C14 TaCo2 (space group P63/mmc), -0.5% biaxial strain in the (0001) plane
functional: mBEEF
calculated bandgap: 0.00 eV

KHgS (space group C2/m, #12)
functional: r2SCAN
calculated bandgap: 1.26 eV

HfGe$_2$ (space group I4/mmm, #139)
functional: r2SCAN
calculated bandgap: 0.00 eV
expt.: HfGe2 (Cmcm): band gap 0 eV (a metal, no gap)

CsKMg$_2$BiSb (space group Aem2, #39), fixed RbKMg$_2$BiSb cell
functional: evGW0@PBEsol
calculated bandgap: 1.26 eV

Ru$_2$HfGe$_2$ (space group I4/mmm, #139)
functional: PBEsol
calculated bandgap: 0.00 eV

Ta$_4$Ru$_2$CoCu (space group Amm2, #38)
functional: PBEsol+DMFT
calculated bandgap: 0.00 eV

Hf$_3$SSe$_3$Te$_2$ (space group P3m1, #156)
functional: HSE06+D3(BJ)
calculated bandgap: 0.00 eV

LiNbO3-type ZnGeO$_3$ (space group R3c, #161), at a pressure of 1.5 GPa
functional: r2SCAN
calculated bandgap: 2.45 eV

GeBi$_2$Sb$_2$S$_7$ (space group P-3m1, #164)
functional: evGW0@r2SCAN
calculated bandgap: 0.69 eV

Li$_4$Sr$_4$Bi$_3$Sb (space group I4mm, #107), +1.5% axial strain along [100] at fixed cross-section
functional: GW (G₀W₀@r2SCAN)
calculated bandgap: 1.51 eV

Cd$_3$S$_2$Se (space group P6$_3$mc, #186)
functional: revTPSS
calculated bandgap: 0.96 eV

V$_5$Se$_2$ (space group I4/mmm, #139), strained +4.5% in shear between [100] and [001]
functional: r2SCAN+D3(BJ)
calculated bandgap: 0.00 eV